Calculations on aluminum monoselenide (AlSe) in P6<sub>3</sub>/mmc with r²SCAN-L (remark: doubtful: it includes the strain energy of another functional's geometry) yield a formation energy of -0.38 eV/atom.
Calculations on Zn2BN2Cl in C2/c with hybrid DFT (HSE06) yield a formation energy of -0.66 eV/atom.
Calculations on BaIn<sub>4</sub>Bi<sub>2</sub> in C2/m with N12 yield a formation energy of -0.22 eV/atom.
With MACE-MPA-0 (machine-learned potential), we obtain for BaSr<sub>2</sub>CaTe<sub>4</sub> in P2/m a formation energy of -1.73 eV/atom.
With DFT (r2SCAN), we obtain for Rb2HgBi in Cmcm a formation energy of -0.33 eV/atom.
Calculations on Hf<sub>4</sub>PtPd in P4/mmm with DFT (LDA) yield a formation energy of -0.66 eV/atom.
With LDA+SOC, we obtain for PbFI in P4/nmm (remark: doubtful: it includes the strain energy of another functional's geometry) a formation energy of -1.69 eV/atom.
Calculations on BaP in P-6m2 with LAK (remark: doubtful: it includes the strain energy of another functional's geometry) yield a formation energy of -1.11 eV/atom.